Computed values

We ran DFT (PBEsol) on Ba2Au2Sn [Immm] (-1.5% biaxial strain in the (100) plane) and found that its lowest optical phonon frequency at Γ (imaginary shown as negative) is 52.92 1/cm.